DFT results

indium zinc oxide (amorphous, 1 In per 2 Zn), H atom (neighbours In at 1.83 Å (which has 4 O), Zn at 1.87 Å (4 O), Zn at 2.09 Å (4 O); nearest O at 2.30 and 2.55 Å) at interstitial H (charge -1; as H on metal; nearest metals In at 1.8 Å, Zn at 1.9 Å, Zn at 2.1 Å, In at 2.9 Å and In at 2.9 Å) / r2SCAN meta-GGA (remark: such values missed their lab check, which had only other elements; a learned potential made the glass; usually not the lowest form at this charge) / ²H quadrupole coupling constant C_Q: 0.044 MHz / EFG asymmetry parameter η: 0.46
amorphous In-Ga-Zn oxide (In:Ga:Zn = 2:1:2), H atom (neighbours Ga at 1.60 Å (which has 3 O), In at 2.17 Å (4 O); nearest O at 2.74 and 2.76 Å) at an O vacancy holding two H (charge +2; as one H on metal and a hydroxyl; the missing O was bonded to 1 In, 1 Ga and 1 Zn; nearest metals Ga at 1.7 Å, In at 2.3 Å, Zn at 2.4 Å, In at 3.3 Å and Zn at 3.4 Å) / HSE06 on r2SCAN geometries (remark: such values missed their lab check, which had only other elements; a learned potential made the glass) / ²H quadrupole coupling constant C_Q: 0.076 MHz / EFG asymmetry parameter η: 0.11
amorphous In-Ga-Zn-O (In:Ga:Zn = 1:1:4), H atom (of a hydroxyl; nearest O at 0.997 and 1.70 Å; its O has Zn at 2.03 Å (which has 5 O), Zn at 2.06 Å (4 O), In at 2.33 Å (6 O)) at interstitial H (charge +1; as a hydroxyl; nearest metals Zn at 2.4 Å, In at 2.5 Å, Zn at 2.5 Å, In at 2.6 Å and Zn at 2.7 Å) / r2SCAN meta-GGA (remark: such values missed their lab check, which had only other elements; a learned potential made the glass; includes a lasting rearrangement of the glass) / ²H quadrupole coupling constant C_Q: 0.199 MHz / EFG asymmetry parameter η: 0.09
indium gallium oxide (amorphous, 1 In per 2 Ga), H atom (neighbours Ga at 1.66 Å (which has 3 O), In at 1.95 Å (4 O); nearest O at 2.70 and 2.77 Å) at an O vacancy holding one H (charge +1; as H on metal; the missing O was bonded to 1 In and 2 Ga; nearest metals Ga at 1.7 Å, In at 2.2 Å, Ga at 2.4 Å, In at 3.2 Å and Ga at 3.6 Å) / HSE06 on r2SCAN geometries (remark: such values missed their lab check, which had only other elements; a learned potential made the glass) / ²H quadrupole coupling constant C_Q: 0.072 MHz / EFG asymmetry parameter η: 0.24
amorphous In-Ga oxide (In:Ga = 1:5), H atom (neighbours Ga at 1.71 Å (which has 4 O), In at 1.80 Å (4 O); nearest O at 2.25 and 2.37 Å) at interstitial H (charge -1; as H on metal; nearest metals Ga at 1.7 Å, In at 1.8 Å, Ga at 2.3 Å, In at 2.8 Å and Ga at 3.6 Å) / r2SCAN meta-GGA (remark: such values missed their lab check, which had only other elements; a learned potential made the glass; usually not the lowest form at this charge) / ²H quadrupole coupling constant C_Q: 0.073 MHz / EFG asymmetry parameter η: 0.27
indium zinc oxide (amorphous, 5 In per 1 Zn), H atom (neighbours In at 1.86 Å (which has 4 O), In at 2.06 Å (5 O), In at 2.33 Å (5 O); nearest O at 2.53 and 2.63 Å) at an O vacancy holding one H (charge +1; as H on metal; the missing O was bonded to 3 In; nearest metals In at 2.0 Å, In at 2.0 Å, In at 2.2 Å, Zn at 3.3 Å and In at 3.6 Å) / LAK on r2SCAN geometries (remark: such values missed their lab check, which had only other elements; a learned potential made the glass) / ²H quadrupole coupling constant C_Q: 0.057 MHz / EFG asymmetry parameter η: 0.28
amorphous In-Ga-Zn oxide (In:Ga:Zn = 1:4:1), H atom (neighbours Ga at 1.58 Å (which has 3 O), Ga at 2.12 Å (4 O); nearest O at 2.67 and 2.78 Å) at interstitial H (charge -1; as H on metal; nearest metals Ga at 1.6 Å, Ga at 2.1 Å, In at 3.1 Å, Ga at 3.3 Å and Ga at 3.4 Å) / LAK on r2SCAN geometries (remark: such values missed their lab check, which had only other elements; a learned potential made the glass; usually not the lowest form at this charge; includes a lasting rearrangement of the glass) / ²H quadrupole coupling constant C_Q: 0.075 MHz / EFG asymmetry parameter η: 0.14
gallium zinc oxide (amorphous, 1 Ga per 5 Zn), H atom (of a hydroxyl; nearest O at 0.977 and 1.90 Å; its O has Zn at 2.01 Å (which has 4 O), Zn at 2.01 Å (4 O), Zn at 2.04 Å (4 O)) at interstitial H (charge +1; as a hydroxyl; nearest metals Zn at 2.4 Å, Zn at 2.5 Å, Zn at 2.6 Å, Zn at 2.6 Å and Ga at 2.8 Å) / HSE06 on r2SCAN geometries (remark: such values missed their lab check, which had only other elements; a learned potential made the glass) / ²H quadrupole coupling constant C_Q: 0.256 MHz / EFG asymmetry parameter η: 0.02